First-principles data

Task: estimate the r2SCAN meta-GGA result for a N₂ molecule at an interstitial site in amorphous InGaZnO with an In:Ga:Zn ratio of 3:1:1 (q = 0, uncoordinated N₂ molecule, no metal bonded to either N) (remark: a learned potential made the glass).
Answer: r(N–N) 1.095 angstrom, highest harmonic wavenumber of the defect with the host atoms frozen 2376 cm^-1 and mean atoms-in-molecules (AIM) charge of that nitrogen -0.05 e

Q: What does r2SCAN meta-GGA give for an interstitial N2 molecule in amorphous In-Ga-Zn oxide (In:Ga:Zn = 1:1:2) (charge 0, as an N2 molecule, with N bonded to no metal, and N bonded to no metal) (remark: a learned potential made the glass)?
A: The r(N–N) is 1.096 angstrom, the highest harmonic wavenumber of the defect with the host atoms frozen is 2368 cm^-1 and the mean atoms-in-molecules (AIM) charge of that nitrogen is -0.04 e.

Q: What does r2SCAN meta-GGA give for the molecular N₂ interstitial defect in amorphous GaZnO (Ga/Zn = 2/1) (charge 0, as an N2 molecule, with N bonded to Zn at 2.32 Å, and N bonded to Zn at 2.35 Å, Zn at 2.45 Å) (remark: a learned potential made the glass)?
A: The r(N–N) is 1.098 angstrom, the highest harmonic wavenumber of the defect with the host atoms frozen is 2326 cm^-1 and the mean atoms-in-molecules (AIM) charge of that nitrogen is -0.06 e.

Task: estimate the r2SCAN meta-GGA result for an interstitial N2 molecule in amorphous In-Ga-Zn oxide (In:Ga:Zn = 3:2:1) (charge 0, as an N2 molecule, with N bonded to no metal, and N bonded to In at 2.63 Å) (remark: a learned potential made the glass).
Answer: r(N–N) 1.096 angstrom, highest harmonic wavenumber of the defect with the host atoms frozen 2364 cm^-1 and mean atoms-in-molecules (AIM) charge of that nitrogen -0.05 e

Q: What does r2SCAN meta-GGA give for interstitial molecular N₂ in amorphous In₂O₃ (charge 0, as an N2 molecule, with N bonded to no metal, and N bonded to In at 2.58 Å) (remark: a learned potential made the glass)?
A: The r(N–N) is 1.101 angstrom, the highest harmonic wavenumber of the defect with the host atoms frozen is 2302 cm^-1 and the mean atoms-in-molecules (AIM) charge of that nitrogen is -0.07 e.

Task: estimate the r2SCAN meta-GGA result for the molecular N₂ interstitial defect in amorphous GaZnO (Ga/Zn = 1/1) (q = 0, uncoordinated N₂ molecule, no metal bonded to either N) (remark: a learned potential made the glass).
Answer: r(N–N) 1.095 angstrom, highest harmonic wavenumber of the defect with the host atoms frozen 2379 cm^-1 and mean atoms-in-molecules (AIM) charge of that nitrogen -0.04 e

Task: estimate the r2SCAN meta-GGA result for an interstitial N2 molecule in amorphous In-Ga-Zn oxide (In:Ga:Zn = 1:2:1) (charge 0, as an N2 molecule, with N bonded to no metal, and N bonded to no metal) (remark: a learned potential made the glass).
Answer: r(N–N) 1.094 angstrom, highest harmonic wavenumber of the defect with the host atoms frozen 2392 cm^-1 and mean atoms-in-molecules (AIM) charge of that nitrogen -0.04 e

Task: estimate the r2SCAN meta-GGA result for a N₂ molecule at an interstitial site in amorphous InGaZnO with an In:Ga:Zn ratio of 1:1:4 (q = 0, uncoordinated N₂ molecule, no metal bonded to either N) (remark: a learned potential made the glass).
Answer: r(N–N) 1.096 angstrom, highest harmonic wavenumber of the defect with the host atoms frozen 2368 cm^-1 and mean atoms-in-molecules (AIM) charge of that nitrogen -0.04 e

Q: What does r2SCAN meta-GGA give for an interstitial N2 molecule in amorphous InGaZnO4 (cooled at 270 K/ps) (charge 0, as an N2 molecule, with N bonded to In at 2.49 Å, and N bonded to no metal) (remark: a learned potential made the glass)?
A: The r(N–N) is 1.095 angstrom, the highest harmonic wavenumber of the defect with the host atoms frozen is 2369 cm^-1 and the mean atoms-in-molecules (AIM) charge of that nitrogen is -0.06 e.

Task: estimate the r2SCAN meta-GGA result for a N₂ molecule at an interstitial site in amorphous InGaZnO with an In:Ga:Zn ratio of 5:1:6 (charge 0, as an N2 molecule, with N bonded to Zn at 2.13 Å, and N bonded to In at 2.56 Å) (remark: a learned potential made the glass).
Answer: r(N–N) 1.095 angstrom, highest harmonic wavenumber of the defect with the host atoms frozen 2360 cm^-1 and mean atoms-in-molecules (AIM) charge of that nitrogen -0.06 e